Computed values

Sc2Ru3Cu in R-3m was studied in DFT (r2SCAN), where its modulus of the ruthenium nuclear quadrupole coupling e²Qq/h equals 41.4 MHz, its highest NQR transition frequency for Ru equals 11.9 MHz, its EFG tensor eigenvalue V_zz for Cu equals -3.93 ×10²¹ V/m², its EFG asymmetry (Cu) equals 0.00, its modulus of the copper nuclear quadrupole coupling e²Qq/h equals 20.9 MHz and its highest NQR transition frequency for Cu equals 10.5 MHz.
Within hybrid DFT (HSE06), Cd2BiI in I-42d is found to have a calculated minimum direct band gap of 0.57 eV, a calculated band gap in the presence of spin-orbit coupling of 0.13 eV and a calculated lowest direct bandgap including spin-orbit interaction of 0.13 eV.
Within DFT (r2SCAN), Ti3Ni2Ru in P4/mmm is found to have an occupation n_3d per Ti atom of 2.9, an occupied Ti 3d band center relative to the Fermi level of -2.39 eV, an occupation n_3d per Ni atom of 8.8, an occupied Ni 3d band center relative to the Fermi level of -2.53 eV, an occupation n_4d per Ru atom of 7.4 and an occupied Ru 4d band center relative to the Fermi level of -3.14 eV.
Within hybrid DFT (HSE06), LaNi2GeP in I4mm is found to have a calculated band gap of 0.00 eV.
OsClF3 in P-1 was studied in hybrid DFT (HSE06), where its calculated band gap equals 2.31 eV.
Within DFT (r2SCAN), SrRu4B4 in P42/n is found to have an average volume per atom of 12.7 Å³/atom.
Tin-119 Mössbauer spectra of Pd9Sn2Te in P4/mmm was studied in DFT (r2SCAN), where its isomeric shift of Sn referred to CaSnO3 or SnO2 equals 1.67 mm/s, its nuclear quadrupole splitting of Sn equals 0.09 mm/s, its EFG tensor eigenvalue V_zz for Sn equals -1.08 ×10²¹ V/m² and its EFG asymmetry (Sn) equals 0.00.
Within r2SCAN+rVV10, RbPdAuCl6 in Cm is found to have a shortest Pd–Cl distance of 2.26 angstrom, a shortest Au–Cl distance of 2.28 angstrom and a shortest Rb–Cl distance of 3.19 angstrom.
Within DFT (r2SCAN), Rb3Cd4F12 in Im-3m is found to have a small-sphere absorption in water over the 400–700 nm range of 0.67 μm²/μm³ and a small-sphere absorption in water over the 700–1350 nm range of 5.8 μm²/μm³.
La3ZnGa2 in P4/mmm was studied in DFT (r2SCAN), where its unscreened Drude plasma energy equals 3.34 eV, its lowest-energy plasmon equals 12.31 eV, its quasi-static Q_LSPR (−ε_1/ε_2) at 633 nm equals 0.07, its total solar absorptance of an opaque surface equals 38 %, its luminous transmittance T_lum for a 10 nm thin film equals 18 % and its spectral width of the hyperbolic regime equals 0.00 eV.
Within DFT (r2SCAN), Ni8Ge2As in C2/m is found to have a modulus of the arsenic nuclear quadrupole coupling e²Qq/h of 44.8 MHz and a highest NQR transition frequency for As of 22.6 MHz.
Ba2Ni3Fe8Sb2O22 in C2/m was studied in r2SCAN+U, where its occupation n_5p per Ba atom equals 5.9, its normalized first moment of the occupied Ba 5p projected density of states about the VBM equals -11.47 eV, its occupation n_3d per Ni atom equals 8.2, its normalized first moment of the occupied Ni 3d projected density of states about the VBM equals -3.50 eV, its occupation n_3d per Fe atom equals 5.7 and its normalized first moment of the occupied Fe 3d projected density of states about the VBM equals -6.92 eV.